DFT results

Ba$_{2}$Fe$_{2}$OS$_{2}$F$_{2}$ [I4/mmm, no. 139]
functional: PBEsol
magnetic moment: 0.84 μB/atom

Zr$_{2}$FeBiTe$_{2}$ [P$\bar{4}$m2, no. 115]
functional: PW91
magnetic moment: 0.33 μB/atom